Computed values

## Al4GaN5 [Immm]
PET-MAD-S 1.6 (machine-learned potential) results
enthalpy of formation: -1.23 eV atom⁻¹